Computed values

Within r²SCAN, CaAuIn (space group P-6m2, hexagonal) is found to have a 5d orbital population per Au atom (occupied states) of 9.7, a barycentre of the filled part of the Au 5d band referenced to the Fermi energy of -4.52 eV, a 5s orbital population per In atom (occupied states) of 1.5, a barycentre of the filled part of the In 5s band referenced to the Fermi energy of -5.53 eV, a 5p orbital population per In atom (occupied states) of 2.8 and a barycentre of the filled part of the In 5p band referenced to the Fermi energy of -2.10 eV. Y3C5 (space group P4/mmm) was studied in r²SCAN, where its ρλ product along the least favorable axis equals 92.7 ×10⁻¹⁶ Ω m². Within r²SCAN shifted to the HSE06 gap, CuMg30ZnO32 (space group P4/mmm) is found to have a long-wavelength limit of the optical refractive index n<sub>∞</sub> of 1.65, a high-frequency relative permittivity of 2.73, an optical constant n at 589 nm of 1.67, a birefringence Δn at long wavelengths of 0.015, a birefringence at 589 nm of 0.018 and a V<sub>d</sub> of 74. Ni<sub>3</sub>Bi<sub>2</sub>S<sub>2</sub> (space group C2/m, monoclinic) was studied in r²SCAN, where its hyperbolic bandwidth equals 0.00 eV and its absorptive part ε<sub>2</sub> of the interband dielectric function averaged from 800 to 2500 nm equals 30.